Within PBEsol, orthorhombic CsUAuTe3 in No. 63 is found to have an E_form of -0.65 eV per atom.
Within r2SCAN, C12H14N4O6Hg in P-1 (on the lattice of C12H14N4O6Zn) (remark: doubtful) is found to have a hole effective mass (harmonic mean over directions) of 3.620 m₀.
Within HSE06+D3(BJ), triclinic C8H7BrO2 in No. 2 (+2% (001) biaxial strain, out-of-plane dimension fixed) (remark: doubtful) is found to have a hole effective mass (harmonic mean over directions) of 3.898 m₀.
GeSi7 in Cm (+1.6% biaxial strain in the (010) plane) was studied in PBEsol (remark: doubtful), where its average electron effective mass equals 0.27 m₀.
Within PET-OMat-S+D3(BJ) (machine-learned potential), monoclinic HfSn2S2Se4 in No. 8 is found to have a V/N of 24.5 A^3/atom.
Within HSE06, monoclinic Fe2Ir4Pt3 in No. 12 (remark: not the ground state; doubtful: it includes the strain energy of another functional's geometry) is found to have an E_form of -0.13 eV per atom.
Within r2SCAN, monoclinic In3Ga4P6As in No. 8 (-2.25% (100) biaxial strain, out-of-plane dimension fixed) is found to have a hole effective mass (harmonic mean over directions) of 0.218 m₀, an elastic strain energy of 14.41 meV per atom and an average in-plane normal stress (+ tensile, − compressive) of -4.601 GPa.
Within PBEsol, Pb2GeHgTe4 in Cmmm is found to have a V/N of 30.1 A^3/atom.